First-principles data

Within AMSET without the carriers' screening of phonons (r²SCAN's bands fitted to HSE06's, with spin-orbit coupling), 2H-barium nickelate (temperature: 600, bands: hse06, carriers: electrons, doping: 19) is found to have a mobility of electrons at 600 K by AMSET of 1 cm²/(V s), a mobility of electrons at 600 K by AMSET along the second-best axis of 1 cm²/(V s), a share of polar phonons in the pure crystal's scattering of electrons at 600 K of 99 %, a rate at which polar phonons scatter electrons in the pure crystal at 600 K of 857.6 per ps, a mobility with 10¹⁹ electrons per cm³ at 600 K by AMSET of 1 cm²/(V s) and a conductivity with 10¹⁹ electrons per cm³ at 600 K by AMSET of 1 S/cm.
Tl$_4$Si$_2$Te$_5$Se (P$\bar{1}$, triclinic) was studied in AMSET without the carriers' screening of phonons (r²SCAN's bands fitted to HSE06's, with spin-orbit coupling), where its mobility of electrons at 600 K by AMSET equals 9 cm²/(V s), its peak power factor with electrons at 600 K by AMSET equals 7.2 μW/(cm K²), its Seebeck coefficient with 10¹⁹ electrons per cm³ at 600 K by AMSET equals -421 μV/K, its peak figure of merit with electrons at 600 K for an assumed lattice equals 0.37, its mobility of electrons at 600 K by AMSET along the second-best axis equals 8 cm²/(V s) and its rate at which polar phonons scatter electrons in the pure crystal at 600 K equals 237.7 per ps.
Within AMSET without the carriers' screening of phonons (r²SCAN's bands fitted to HSE06's, with spin-orbit coupling), AgAuSiSe$_3$ (Cc, monoclinic) (temperature: 600, bands: hse06, carriers: electrons, doping: 19) is found to have a mobility of electrons at 600 K by AMSET of 24 cm²/(V s), a mobility of electrons at 600 K by AMSET along the second-best axis of 16 cm²/(V s), a share of polar phonons in the pure crystal's scattering of electrons at 600 K of 90 %, a rate at which polar phonons scatter electrons in the pure crystal at 600 K of 114.5 per ps, a mobility with 10¹⁹ electrons per cm³ at 600 K by AMSET of 20 cm²/(V s) and a conductivity with 10¹⁹ electrons per cm³ at 600 K by AMSET of 32 S/cm.
InGaTeSe (R3m, rhombohedral) (temperature: 600, bands: hse06, carriers: electrons, doping: 19) was studied in AMSET without the carriers' screening of phonons (r²SCAN's bands fitted to HSE06's, with spin-orbit coupling), where its mobility of electrons at 600 K by AMSET equals 107 cm²/(V s), its mobility of electrons at 600 K by AMSET along the second-best axis equals 106 cm²/(V s), its share of polar phonons in the pure crystal's scattering of electrons at 600 K equals 87 %, its rate at which polar phonons scatter electrons in the pure crystal at 600 K equals 54.0 per ps, its mobility with 10¹⁹ electrons per cm³ at 600 K by AMSET equals 83 cm²/(V s) and its conductivity with 10¹⁹ electrons per cm³ at 600 K by AMSET equals 132 S/cm.
Within AMSET, without screening, in r²SCAN with spin-orbit coupling, TlCuHfSe$_3$ (Cmcm, orthorhombic) (temperature: 600, carriers: electrons, doping: 19) is found to have a mobility of electrons at 600 K by AMSET of 7 cm²/(V s), a Seebeck coefficient with 10¹⁹ electrons per cm³ at 600 K by AMSET of -495 μV/K and a peak power factor with electrons at 600 K by AMSET of 16.2 μW/(cm K²).
BiSbSe$_3$S (Cm, monoclinic) (temperature: 600, bands: hse06, carriers: electrons, doping: 19) was studied in AMSET without the carriers' screening of phonons (r²SCAN's bands fitted to HSE06's, with spin-orbit coupling), where its mobility of electrons at 600 K by AMSET equals 16 cm²/(V s), its mobility of electrons at 600 K by AMSET along the second-best axis equals 12 cm²/(V s), its share of polar phonons in the pure crystal's scattering of electrons at 600 K equals 93 %, its rate at which polar phonons scatter electrons in the pure crystal at 600 K equals 176.5 per ps, its mobility with 10¹⁹ electrons per cm³ at 600 K by AMSET equals 15 cm²/(V s) and its conductivity with 10¹⁹ electrons per cm³ at 600 K by AMSET equals 24 S/cm.
ScSiTe$_3$ (R$\bar{3}$, rhombohedral) (temperature: 600, bands: hse06, carriers: electrons, doping: 19) was studied in AMSET without the carriers' screening of phonons (r²SCAN's bands fitted to HSE06's, with spin-orbit coupling), where its mobility of electrons at 600 K by AMSET equals 25 cm²/(V s), its mobility of electrons at 600 K by AMSET along the second-best axis equals 37 cm²/(V s), its share of polar phonons in the pure crystal's scattering of electrons at 600 K equals 97 %, its rate at which polar phonons scatter electrons in the pure crystal at 600 K equals 95.1 per ps, its mobility with 10¹⁹ electrons per cm³ at 600 K by AMSET equals 19 cm²/(V s) and its conductivity with 10¹⁹ electrons per cm³ at 600 K by AMSET equals 30 S/cm.
MgHg$_3$As$_{16}$ (P1, triclinic) (temperature: 600, carriers: electrons, doping: 19) was studied in AMSET, without screening, in r²SCAN with spin-orbit coupling, where its mobility of electrons at 600 K by AMSET equals 38 cm²/(V s), its Seebeck coefficient with 10¹⁹ electrons per cm³ at 600 K by AMSET equals -372 μV/K and its peak power factor with electrons at 600 K by AMSET equals 16.1 μW/(cm K²).